Calculated properties

The (100) surface of TaPd12In3 in Cmmm was studied in r²SCAN, where its workfunction equals 4.39 eV.
A (001) slab of monoclinic Ta5NbC4 in C2/m, #12 was studied in r²SCAN, where its workfunction equals 3.50 eV.
A (111) slab of cubic Nb3Mo in Fm-3m, #225 was studied in r²SCAN, where its workfunction equals 3.79 eV.
Within r²SCAN, a (10-12) slab of hexagonal Ta3GeC2 in P63/mmc, #194 is found to have a workfunction of 3.95 eV.